Computed values

Formula; Case; Functional; Remark; Smallest-magnitude principal value of the ²⁹Si hyperfine tensor [MHz]; ²⁹Si A-tensor principal component of second-largest magnitude [MHz]; Silicon-29 hyperfine interaction along the principal axis of strongest coupling [MHz]
Si; Fe(i)–H(i) pair, charge +2, spin 3/2, about Cs symmetry, nucleus: Si with 4 Si at 2.35 to 2.41 Å and 1 Fe at 2.77 Å, 2.77 Å from the atom with the most spin, mean of 2 alike; HSE06; the isotropic part lacks core polarization; -4.65; -5.11; -6.13